H₂O adsorbed on the Ru(0001)(2×2)-O surface with O in hcp hollows at 1/4 ML, adsorbed as the whole molecule, 0.99 per square nanometre; r²SCAN+rVV10; shortest bond from adsorbate O to surface Ru 2.24 Å; largest change in O-H bond length on adsorption 0.009 Å